Within r2SCAN, tetragonal Sc3Fe2Zn (P4/mmm, No. 123) is found to have a plasma energy ħω_p of 4.15 eV, a root mean square (RMS) electron velocity on the Fermi surface of 4.44 ×10⁵ m/s, a bulk resistivity × electron mean free path of 13.9 ×10⁻¹⁶ Ω m², a minimum plasma frequency of 3.42 eV, a largest principal plasma frequency of 4.48 eV and a ρλ product along the best axis of 11.7 ×10⁻¹⁶ Ω m².
PdPt9Sn2 (P4/mmm) was studied in r2SCAN, where its ε″ (interband, 0.5 eV) equals 105, its ε″ (interband, 0.75 eV) equals 49, its ε″ (interband, 1 eV) equals 34, its ε″ (interband, 1.25 eV) equals 38, its ε″ (interband, 1.5 eV) equals 39 and its ε″ (interband, 2 eV) equals 27.